Calculated properties

crystal; system; functional; remark; result
amorphous-phase MgSiO₃; one He atom, static geometry at the minimum-energy site of one simulation cell, centre 2.64 Å from the closest atom of the guest-free glass, closest contact He···O = 2.67 Å; r²SCAN+rVV10; a learned potential made the glass; "harmonic wavenumber of the guest with the glass held still (highest mode) 270 cm-1; harmonic wavenumber of the guest with the glass held still (2nd highest mode) 170 cm-1; harmonic wavenumber of the guest with the glass held still (3rd highest mode) 170 cm-1"
amorphous-phase Sc₂O₃; one N2 molecule, at one cell's bottleneck, in a ring of 5 Sc and 5 O atoms, centred 1.62 Å from the nearest atom of the undisturbed glass, closest contact N to O 2.15 Å, at the transition state; r²SCAN+rVV10; "a learned potential made the glass; bonds of the glass change; for the intact gas, which may also react with the glass; the gas is partly an ion, which semilocal DFT favours; a lower path may be missing"; "harmonic wavenumber of the guest with the glass held still (highest mode) 2260 cm-1; harmonic wavenumber of the guest with the glass held still (2nd highest mode) 410 cm-1; harmonic wavenumber of the guest with the glass held still (3rd highest mode) 390 cm-1; harmonic wavenumber of the guest with the glass held still (4th highest mode) 290 cm-1; harmonic wavenumber of the guest with the glass held still (5th highest mode) 270 cm-1"
amorphous-phase ZrSiO₄; one Kr atom, static geometry at the minimum-energy site of one simulation cell, centre 2.75 Å from the closest atom of the guest-free glass, closest contact Kr···O = 2.93 Å; r²SCAN+rVV10; a learned potential made the glass; "harmonic wavenumber of the guest with the glass held still (highest mode) 120 cm-1; harmonic wavenumber of the guest with the glass held still (2nd highest mode) 70 cm-1; harmonic wavenumber of the guest with the glass held still (3rd highest mode) 50 cm-1"